First-principles data

Calculations on interstitial H in amorphous In-Zn oxide (In:Zn = 1:5) (mean over sites) with HSE06 (relaxed in HSE06) + transition-state theory with r2SCAN prefactors (remark: a learned potential made the glass; not checked against measurements) yield a log10 of the lowest-barrier hop's rate per second (charge +1, the proton moves to another O, at 100 °C) of 5.2, a log10 of the lowest-barrier hop's rate per second (charge +1, the proton moves to another O, at 250 °C) of 7.5 and a log10 of the lowest-barrier hop's rate per second (charge +1, the proton moves to another O, at 400 °C) of 8.8.

Calculations on an O vacancy holding two H in amorphous In-Ga-Zn oxide (In:Ga:Zn = 5:1:6) (mean over sites) with DD-PBE0 + transition-state theory with r2SCAN prefactors (remark: a learned potential made the glass; not checked against measurements; a larger cell would probably lower r2SCAN's barrier at some sites) yield a log10 of the lowest-barrier hop's rate per second (charge 0, from two H on metals to H2, at 100 °C) of -5.8, a log10 of the lowest-barrier hop's rate per second (charge 0, from two H on metals to H2, at 250 °C) of -0.3 and a log10 of the lowest-barrier hop's rate per second (charge 0, from two H on metals to H2, at 400 °C) of 2.8.

With DD-PBE0 + transition-state theory with r2SCAN prefactors, we obtain for an O vacancy holding one H in amorphous In-Ga-Zn oxide (In:Ga:Zn = 3:1:2) (mean over sites) (remark: a learned potential made the glass; not checked against measurements; in r2SCAN it would probably ionise first at some sites) a log10 of the lowest-barrier hop's rate per second (charge +1, from H on metal to a hydroxyl, at 100 °C) of -3.0, a log10 of the lowest-barrier hop's rate per second (charge +1, from H on metal to a hydroxyl, at 250 °C) of 1.6 and a log10 of the lowest-barrier hop's rate per second (charge +1, from H on metal to a hydroxyl, at 400 °C) of 4.3.

With HSE06 + transition-state theory with r2SCAN prefactors, we obtain for H₂ as a molecular interstitial in a low-density model of amorphous InGaZnO₄ at 5.53 g/cm³ (mean of void-adjacent sites) (remark: a learned potential made the glass; not checked against measurements) a log10 of the lowest-barrier hop's rate per second (charge 0, from H2 to one H on metal and a hydroxyl, at 100 °C) of 2.9, a log10 of the lowest-barrier hop's rate per second (charge 0, from H2 to one H on metal and a hydroxyl, at 250 °C) of 5.3 and a log10 of the lowest-barrier hop's rate per second (charge 0, from H2 to one H on metal and a hydroxyl, at 400 °C) of 6.6.

With HSE06 + transition-state theory with r2SCAN prefactors, we obtain for an O vacancy occupied by a single H atom in amorphous In-Ga-Zn-O (In:Ga:Zn = 1:3:6) (avg. over sites) (remark: a learned potential made the glass; not checked against measurements) a log10 of the lowest-barrier hop's rate per second (charge +1, H moves among the metals, at 100 °C) of -7.0, a log10 of the lowest-barrier hop's rate per second (charge +1, H moves among the metals, at 250 °C) of -1.3 and a log10 of the lowest-barrier hop's rate per second (charge +1, H moves among the metals, at 400 °C) of 1.9.

With HSE06 (relaxed in HSE06) + transition-state theory with r2SCAN prefactors, we obtain for an O vacancy with two H inside, in amorphous InGaZnO (cation ratio In:Ga:Zn = 2:1:3) (avg. over sites) (remark: a learned potential made the glass; not checked against measurements; a larger cell would probably lower r2SCAN's barrier at some sites) a log10 of the lowest-barrier hop's rate per second (charge 0, from two H on metals to one H on metal and a hydroxyl, at 100 °C) of -0.7, a log10 of the lowest-barrier hop's rate per second (charge 0, from two H on metals to one H on metal and a hydroxyl, at 250 °C) of 3.2 and a log10 of the lowest-barrier hop's rate per second (charge 0, from two H on metals to one H on metal and a hydroxyl, at 400 °C) of 5.4.

Calculations on amorphous indium gallium zinc oxide (In:Ga:Zn = 1:1:2 in atomic ratio) with interstitial hydrogen (avg. over sites) with HSE06 (relaxed in HSE06) + transition-state theory with r2SCAN prefactors (remark: a learned potential made the glass; not checked against measurements) yield a log10 of the lowest-barrier hop's rate per second (charge +1, the proton moves to another O, at 100 °C) of 4.4, a log10 of the lowest-barrier hop's rate per second (charge +1, the proton moves to another O, at 250 °C) of 6.9 and a log10 of the lowest-barrier hop's rate per second (charge +1, the proton moves to another O, at 400 °C) of 8.1.

With DD-PBE0 + transition-state theory with r2SCAN prefactors, we obtain for an O vacancy occupied by a single H atom in amorphous In-Ga-Zn-O (In:Ga:Zn = 5:1:3) (avg. over sites) (remark: a learned potential made the glass; not checked against measurements; in r2SCAN it would probably ionise first at some sites) a log10 of the lowest-barrier hop's rate per second (charge +1, H moves among the metals, at 100 °C) of -11.0, a log10 of the lowest-barrier hop's rate per second (charge +1, H moves among the metals, at 250 °C) of -4.0 and a log10 of the lowest-barrier hop's rate per second (charge +1, H moves among the metals, at 400 °C) of -0.1.

With HSE06 + transition-state theory with r2SCAN prefactors, we obtain for amorphous indium gallium zinc oxide (In:Ga:Zn = 3:2:1 in atomic ratio) with interstitial hydrogen (avg. over sites) (remark: a learned potential made the glass; not checked against measurements) a log10 of the lowest-barrier hop's rate per second (charge +1, the proton moves to another O, at 100 °C) of 5.2, a log10 of the lowest-barrier hop's rate per second (charge +1, the proton moves to another O, at 250 °C) of 7.3 and a log10 of the lowest-barrier hop's rate per second (charge +1, the proton moves to another O, at 400 °C) of 8.5.

With HSE06 + transition-state theory with r2SCAN prefactors, we obtain for an O vacancy with two H inside, in amorphous InGaZnO (cation ratio In:Ga:Zn = 2:1:2) (avg. over sites) (remark: a learned potential made the glass; not checked against measurements; a larger cell would probably lower r2SCAN's barrier at some sites) a log10 of the lowest-barrier hop's rate per second (charge 0, from two H on metals to one H on metal and a hydroxyl, at 100 °C) of -2.4, a log10 of the lowest-barrier hop's rate per second (charge 0, from two H on metals to one H on metal and a hydroxyl, at 250 °C) of 2.0 and a log10 of the lowest-barrier hop's rate per second (charge 0, from two H on metals to one H on metal and a hydroxyl, at 400 °C) of 4.6.

Calculations on an O vacancy occupied by a single H atom in amorphous In-Ga-Zn-O (In:Ga:Zn = 10:1:1) (avg. over sites) with HISS + transition-state theory with r2SCAN prefactors (remark: a learned potential made the glass; not checked against measurements; in r2SCAN it would probably ionise first at some sites) yield a log10 of the lowest-barrier hop's rate per second (charge +1, H moves among the metals, at 100 °C) of -9.9, a log10 of the lowest-barrier hop's rate per second (charge +1, H moves among the metals, at 250 °C) of -3.2 and a log10 of the lowest-barrier hop's rate per second (charge +1, H moves among the metals, at 400 °C) of 0.5.

Calculations on V_O defect in amorphous Ga-Zn oxide, Ga/Zn = 1/5 (avg. over sites) with HISS + transition-state theory with r2SCAN prefactors (remark: a learned potential made the glass; not checked against measurements) yield a log10 of the lowest-barrier hop's rate per second (charge +2, the vacancy moves, at 100 °C) of 1.3, a log10 of the lowest-barrier hop's rate per second (charge +2, the vacancy moves, at 250 °C) of 4.7 and a log10 of the lowest-barrier hop's rate per second (charge +2, the vacancy moves, at 400 °C) of 6.5.

Calculations on an interstitial H2 molecule in amorphous In-Ga-Zn oxide (In:Ga:Zn = 4:2:3) (mean over sites beside voids) with HSE06 (relaxed in HSE06) + transition-state theory with r2SCAN prefactors (remark: a learned potential made the glass; not checked against measurements) yield a log10 of the lowest-barrier hop's rate per second (charge 0, H2 moves to another place, at 100 °C) of -7.7, a log10 of the lowest-barrier hop's rate per second (charge 0, H2 moves to another place, at 250 °C) of -1.9 and a log10 of the lowest-barrier hop's rate per second (charge 0, H2 moves to another place, at 400 °C) of 1.3.

With DD-PBE0 + transition-state theory with r2SCAN prefactors, we obtain for interstitial H in non-crystalline Ga-Zn oxide of metal ratio Ga:Zn = 2:1 (avg. over sites) (remark: a learned potential made the glass; not checked against measurements) a log10 of the lowest-barrier hop's rate per second (charge -1, from H on metal to a hydroxyl, at 100 °C) of -8.3, a log10 of the lowest-barrier hop's rate per second (charge -1, from H on metal to a hydroxyl, at 250 °C) of -2.2 and a log10 of the lowest-barrier hop's rate per second (charge -1, from H on metal to a hydroxyl, at 400 °C) of 1.3.

Calculations on an O vacancy holding two H in amorphous Ga2O3 (mean over sites) with DD-PBE0 + transition-state theory with r2SCAN prefactors (remark: a learned potential made the glass; not checked against measurements) yield a log10 of the lowest-barrier hop's rate per second (charge 0, H moves among the metals, at 100 °C) of 1.2, a log10 of the lowest-barrier hop's rate per second (charge 0, H moves among the metals, at 250 °C) of 4.6 and a log10 of the lowest-barrier hop's rate per second (charge 0, H moves among the metals, at 400 °C) of 6.4.

Calculations on V_O defect in amorphous Ga-Zn oxide, Ga/Zn = 1/1 (avg. over sites) with DD-PBE0 + transition-state theory with r2SCAN prefactors (remark: a learned potential made the glass; not checked against measurements; in r2SCAN it would probably ionise first at most sites; a larger cell would probably lower r2SCAN's barrier at some sites) yield a log10 of the lowest-barrier hop's rate per second (charge 0, the vacancy moves, at 100 °C) of -11.7, a log10 of the lowest-barrier hop's rate per second (charge 0, the vacancy moves, at 250 °C) of -4.5 and a log10 of the lowest-barrier hop's rate per second (charge 0, the vacancy moves, at 400 °C) of -0.4.

With DD-PBE0 + transition-state theory with r2SCAN prefactors, we obtain for the V_O+H complex in a-InGaO with In:Ga = 3:1 (avg. over sites) (remark: a learned potential made the glass; not checked against measurements; in r2SCAN it would probably ionise first at some sites) a log10 of the lowest-barrier hop's rate per second (charge +1, H moves among the metals, at 100 °C) of -8.6, a log10 of the lowest-barrier hop's rate per second (charge +1, H moves among the metals, at 250 °C) of -2.4 and a log10 of the lowest-barrier hop's rate per second (charge +1, H moves among the metals, at 400 °C) of 1.0.

Calculations on an O vacancy with two H inside, in amorphous InGaZnO (cation ratio In:Ga:Zn = 2:3:1) (avg. over sites) with HISS + transition-state theory with r2SCAN prefactors (remark: a learned potential made the glass; not checked against measurements) yield a log10 of the lowest-barrier hop's rate per second (charge 0, from two H on metals to one H on metal and a hydroxyl, at 100 °C) of -8.0, a log10 of the lowest-barrier hop's rate per second (charge 0, from two H on metals to one H on metal and a hydroxyl, at 250 °C) of -2.0 and a log10 of the lowest-barrier hop's rate per second (charge 0, from two H on metals to one H on metal and a hydroxyl, at 400 °C) of 1.5.

With r2SCAN + transition-state theory, we obtain for an O vacancy with two H inside, in amorphous InGaZnO (cation ratio In:Ga:Zn = 3:1:1) (avg. over sites) (remark: a learned potential made the glass; not checked against measurements) a log10 of the lowest-barrier hop's rate per second (charge 0, from two H on metals to one H on metal and a hydroxyl, at 100 °C) of -1.9, a log10 of the lowest-barrier hop's rate per second (charge 0, from two H on metals to one H on metal and a hydroxyl, at 250 °C) of 2.5 and a log10 of the lowest-barrier hop's rate per second (charge 0, from two H on metals to one H on metal and a hydroxyl, at 400 °C) of 5.0.

Calculations on interstitial H in non-crystalline In-Ga oxide of metal ratio In:Ga = 1:5 (avg. over sites) with HSE06 + transition-state theory with r2SCAN prefactors (remark: a learned potential made the glass; not checked against measurements; a larger cell would probably lower r2SCAN's barrier at some sites) yield a log10 of the lowest-barrier hop's rate per second (charge -1, from H on metal to a hydroxyl, at 100 °C) of -2.1, a log10 of the lowest-barrier hop's rate per second (charge -1, from H on metal to a hydroxyl, at 250 °C) of 2.3 and a log10 of the lowest-barrier hop's rate per second (charge -1, from H on metal to a hydroxyl, at 400 °C) of 4.9.

Calculations on an O vacancy holding one H in amorphous In-Ga oxide (In:Ga = 1:2) (mean over sites) with HISS + transition-state theory with r2SCAN prefactors (remark: a learned potential made the glass; not checked against measurements) yield a log10 of the lowest-barrier hop's rate per second (charge +1, from H on metal to a hydroxyl, at 100 °C) of -5.8, a log10 of the lowest-barrier hop's rate per second (charge +1, from H on metal to a hydroxyl, at 250 °C) of -0.3 and a log10 of the lowest-barrier hop's rate per second (charge +1, from H on metal to a hydroxyl, at 400 °C) of 2.7.

With HSE06 (relaxed in HSE06) + transition-state theory with r2SCAN prefactors, we obtain for an O vacancy holding one H in amorphous In-Ga-Zn oxide (In:Ga:Zn = 1:1:4) (mean over sites) (remark: a learned potential made the glass; not checked against measurements; in r2SCAN it would probably ionise first at some sites) a log10 of the lowest-barrier hop's rate per second (charge +1, from H on metal to a hydroxyl, at 100 °C) of -3.7, a log10 of the lowest-barrier hop's rate per second (charge +1, from H on metal to a hydroxyl, at 250 °C) of 1.1 and a log10 of the lowest-barrier hop's rate per second (charge +1, from H on metal to a hydroxyl, at 400 °C) of 3.9.

Calculations on interstitial H₂ in a-InGaZnO with In:Ga:Zn = 1:4:1 (mean of void-adjacent sites) with HSE06 + transition-state theory with r2SCAN prefactors (remark: a learned potential made the glass; not checked against measurements) yield a log10 of the lowest-barrier hop's rate per second (charge 0, from H2 to one H on metal and a hydroxyl, at 100 °C) of 2.0, a log10 of the lowest-barrier hop's rate per second (charge 0, from H2 to one H on metal and a hydroxyl, at 250 °C) of 4.9 and a log10 of the lowest-barrier hop's rate per second (charge 0, from H2 to one H on metal and a hydroxyl, at 400 °C) of 6.4.

Calculations on interstitial H₂ in a-InGaZnO with In:Ga:Zn = 1:2:1 (mean of void-adjacent sites) with HSE06 (relaxed in HSE06) + transition-state theory with r2SCAN prefactors (remark: a learned potential made the glass; not checked against measurements) yield a log10 of the lowest-barrier hop's rate per second (charge 0, from H2 to one H on metal and a hydroxyl, at 100 °C) of 5.1, a log10 of the lowest-barrier hop's rate per second (charge 0, from H2 to one H on metal and a hydroxyl, at 250 °C) of 6.9 and a log10 of the lowest-barrier hop's rate per second (charge 0, from H2 to one H on metal and a hydroxyl, at 400 °C) of 7.9.

Calculations on interstitial H₂ in a-InGaZnO with In:Ga:Zn = 2:2:1 (mean of void-adjacent sites) with HISS + transition-state theory with r2SCAN prefactors (remark: a learned potential made the glass; not checked against measurements) yield a log10 of the lowest-barrier hop's rate per second (charge 0, from H2 to one H on metal and a hydroxyl, at 100 °C) of 2.3, a log10 of the lowest-barrier hop's rate per second (charge 0, from H2 to one H on metal and a hydroxyl, at 250 °C) of 5.1 and a log10 of the lowest-barrier hop's rate per second (charge 0, from H2 to one H on metal and a hydroxyl, at 400 °C) of 6.6.

With HSE06 (relaxed in HSE06) + transition-state theory with r2SCAN prefactors, we obtain for the V_O+H complex in a-InZnO with In:Zn = 2:1 (avg. over sites) (remark: a learned potential made the glass; not checked against measurements; in r2SCAN it would probably ionise first at some sites) a log10 of the lowest-barrier hop's rate per second (charge +1, from H on metal to a hydroxyl, at 100 °C) of -2.0, a log10 of the lowest-barrier hop's rate per second (charge +1, from H on metal to a hydroxyl, at 250 °C) of 2.3 and a log10 of the lowest-barrier hop's rate per second (charge +1, from H on metal to a hydroxyl, at 400 °C) of 4.7.

With HISS + transition-state theory with r2SCAN prefactors, we obtain for interstitial H in amorphous In-Zn oxide (In:Zn = 1:2) (mean over sites) (remark: a learned potential made the glass; not checked against measurements; only 5 of 28 sites gave a value; in r2SCAN it would probably ionise first at some sites; a larger cell would probably lower r2SCAN's barrier at most sites) a log10 of the lowest-barrier hop's rate per second (charge -1, from H on metal to a hydroxyl, at 100 °C) of -1.9, a log10 of the lowest-barrier hop's rate per second (charge -1, from H on metal to a hydroxyl, at 250 °C) of 2.4 and a log10 of the lowest-barrier hop's rate per second (charge -1, from H on metal to a hydroxyl, at 400 °C) of 4.8.

Calculations on amorphous indium gallium zinc oxide (In:Ga:Zn = 1:3:2 in atomic ratio) with interstitial hydrogen (avg. over sites) with HSE06 + transition-state theory with r2SCAN prefactors (remark: a learned potential made the glass; not checked against measurements; in r2SCAN it would probably ionise first at some sites; a larger cell would probably lower r2SCAN's barrier at some sites) yield a log10 of the lowest-barrier hop's rate per second (charge -1, from H on metal to a hydroxyl, at 100 °C) of -0.8, a log10 of the lowest-barrier hop's rate per second (charge -1, from H on metal to a hydroxyl, at 250 °C) of 3.1 and a log10 of the lowest-barrier hop's rate per second (charge -1, from H on metal to a hydroxyl, at 400 °C) of 5.3.

Calculations on an O vacancy occupied by a single H atom in amorphous In-Ga-Zn-O (In:Ga:Zn = 4:1:1) (avg. over sites) with HISS + transition-state theory with r2SCAN prefactors (remark: a learned potential made the glass; not checked against measurements; in r2SCAN it would probably ionise first at some sites) yield a log10 of the lowest-barrier hop's rate per second (charge +1, H moves among the metals, at 100 °C) of -9.4, a log10 of the lowest-barrier hop's rate per second (charge +1, H moves among the metals, at 250 °C) of -2.8 and a log10 of the lowest-barrier hop's rate per second (charge +1, H moves among the metals, at 400 °C) of 0.8.

Calculations on interstitial H in non-crystalline Ga-Zn oxide of metal ratio Ga:Zn = 1:2 (avg. over sites) with r2SCAN + transition-state theory (remark: a learned potential made the glass; not checked against measurements; in r2SCAN it would probably ionise first at some sites) yield a log10 of the lowest-barrier hop's rate per second (charge -1, H moves among the metals, at 100 °C) of 2.3, a log10 of the lowest-barrier hop's rate per second (charge -1, H moves among the metals, at 250 °C) of 5.4 and a log10 of the lowest-barrier hop's rate per second (charge -1, H moves among the metals, at 400 °C) of 7.2.

With HSE06 + transition-state theory with r2SCAN prefactors, we obtain for two H at a single O vacancy site in In₂O₃ in the amorphous phase (avg. over sites) (remark: a learned potential made the glass; not checked against measurements; in r2SCAN it would probably ionise first at some sites) a log10 of the lowest-barrier hop's rate per second (charge 0, from two H on metals to one H on metal and a hydroxyl, at 100 °C) of -2.0, a log10 of the lowest-barrier hop's rate per second (charge 0, from two H on metals to one H on metal and a hydroxyl, at 250 °C) of 2.4 and a log10 of the lowest-barrier hop's rate per second (charge 0, from two H on metals to one H on metal and a hydroxyl, at 400 °C) of 4.8.